When La3AuGa3Ge2 (space group #189) is calculated with r2SCAN+D3(BJ)-ATM+SOC (remark: doubtful: it includes the strain energy of another functional's geometry), the heat of formation is -0.76 eV atom⁻¹. We ran r2SCAN+SOC on Sc2Pd2Sn (space group #166) and found that its heat of formation is -0.87 eV atom⁻¹. We ran PET-MAD-S 1.6+D3(BJ) (machine-learned potential) on Sn3S5Se (space group Cm) and found that its heat of formation is -0.57 eV atom⁻¹. When ZnMoN2 (space group P63/mmc) is calculated with MACE-MPA-0 (machine-learned potential), the heat of formation is -0.15 eV atom⁻¹. We ran DFT-HSE06 on Mg3CdZn2Te6 (space group #8) and found that its heat of formation is -0.81 eV atom⁻¹. When MgCd5Hg2Se8 (space group #8) is calculated with DFT-PBEsol, the heat of formation is -0.56 eV atom⁻¹. When Rb4ZrTiSb4 (space group #23) is calculated with DFT-HSE06, the heat of formation is -0.56 eV atom⁻¹. When CuMnTe2 (space group #115) is calculated with DFT-r2SCAN, the heat of formation is -0.30 eV atom⁻¹. When Pu4O4ICl3 (space group I4mm) is calculated with DFT-PBEsol, the heat of formation is -2.71 eV atom⁻¹. We ran PET-OMat-S (machine-learned potential) on BeHg4Se5 (space group I-4) and found that its heat of formation is -0.29 eV atom⁻¹. When Nb4Mo (space group #87) is calculated with DFT-HSE06 (remark: doubtful: it includes the strain energy of another functional's geometry), the heat of formation is -0.06 eV atom⁻¹. When La2GaAl4Si (space group #38) is calculated with DFT-r2SCAN, the heat of formation is -0.53 eV atom⁻¹. We ran r2SCAN+rVV10 on Cs2KCr3Te6 (space group #12) (remark: doubtful: it includes the strain energy of another functional's geometry) and found that its heat of formation is -0.78 eV atom⁻¹. We ran DFT-PBEsol on Ca2ZnCu11Ge4 (space group I4/mmm) and found that its heat of formation is -0.21 eV atom⁻¹. We ran DFT-PBEsol on TaMo2MnRu2 (space group #139) and found that its heat of formation is 0.03 eV atom⁻¹. When VMo3B4 (space group Pm) is calculated with optB88-vdW (remark: doubtful: it includes the strain energy of another functional's geometry), the heat of formation is -0.53 eV atom⁻¹. We ran DFT-r2SCAN on Cr2Ga2Se3S3 (space group #8) (remark: doubtful: it includes the strain energy of another functional's geometry) and found that its heat of formation is -0.84 eV atom⁻¹. We ran r2SCAN+SOC on Rh3Ga (space group #221) (remark: doubtful: it includes the strain energy of another functional's geometry) and found that its heat of formation is -0.28 eV atom⁻¹. We ran DFT-HSE06 on TiNbAlN (space group #187) (remark: doubtful: it includes the strain energy of another functional's geometry) and found that its heat of formation is -1.06 eV atom⁻¹. We ran r2SCAN+rVV10 on Ba2Au (space group I4/mcm) and found that its heat of formation is -0.50 eV atom⁻¹. We ran DFT (LDA) on Ti3Cu2Al4 (space group #12) (remark: doubtful: it includes the strain energy of another functional's geometry) and found that its heat of formation is -0.36 eV atom⁻¹. When CaLa2Ag6 (space group #191) is calculated with vdW-DF-cx (remark: doubtful: it includes the strain energy of another functional's geometry), the heat of formation is -0.25 eV atom⁻¹. When KGaTe2 (space group I-42d) is calculated with DFT (LDA), the heat of formation is -0.66 eV atom⁻¹. We ran DFT (LDA) on InGa2As2Sb (space group #119) (remark: doubtful: it includes the strain energy of another functional's geometry) and found that its heat of formation is -0.20 eV atom⁻¹. We ran DFT-HSE06 on Ga3AlB3N7 (space group #160) and found that its heat of formation is -0.60 eV atom⁻¹. When LuScO3 (space group #62) is calculated with vdW-DF-cx (remark: doubtful: it includes the strain energy of another functional's geometry), the heat of formation is -3.78 eV atom⁻¹. We ran r2SCAN+rVV10 on Co2Ni3 (space group #139) (remark: doubtful: it includes the strain energy of another functional's geometry) and found that its heat of formation is -0.02 eV atom⁻¹. We ran PET-OMat-S (machine-learned potential) on CuIr2Al4 (space group #123) and found that its heat of formation is -0.60 eV atom⁻¹. When CaBi2S4 (space group R-3m) is calculated with r2SCAN+D3(BJ), the heat of formation is -1.07 eV atom⁻¹. When V4MoRh5 (space group #123) is calculated with r2SCAN-L (remark: doubtful: it includes the strain energy of another functional's geometry), the heat of formation is -0.31 eV atom⁻¹. We ran rVV10 on InSbS (space group #12) and found that its heat of formation is -0.37 eV atom⁻¹. We ran HSE06+D3(BJ) on Cu2Sb2Se5 (space group #12) (remark: doubtful: it includes the strain energy of another functional's geometry) and found that its heat of formation is -0.09 eV atom⁻¹.